compound & symmetry & case & functional & third- to second-order force ratio F$_3$/F$_2$ in percent at classical thermal displacements & four-phonon share of heat-carrying phonon scattering in per cent & coherences' conductivity κ$_C$ as a percentage of total lattice thermal conductivity \\
\hline
monoclinic Sr$_3$P$_{14}$ & P2$_1$/c & T/K = 600 & r2SCAN meta-GGA & 24 & 20 & 56 \\
tetragonal MgIn$_2$Te$_4$ & I-4 & T/K = 300 & r2SCAN+rVV10 & 20 & 11 & 1 \\
hexagonal Mo$_2$Se$_3$S & P-6m2 & T/K = 300 & r2SCAN+rVV10 & 12 & 2 & 0.00 \\
hexagonal Tb$_3$CuSiS$_7$ & P6$_3$ & T/K = 600 & r2SCAN meta-GGA & 23 & 12 & 21 \\
orthorhombic CrSbO$_4$ & Cmmm & T/K = 600 & r2SCAN+U & 18 & 7 & 1 \\
cubic ZrPtGe & F-43m & T/K = 600 & r2SCAN meta-GGA & 18 & 7 & 1 \\
spinel MnCr$_2$O$_4$ & - & T/K = 600 & r2SCAN+U & 21 & 7 & 4 \\
triclinic PdGaF$_6$ & P-1 & T/K = 600 & r2SCAN meta-GGA & 26 & 15 & 13 \\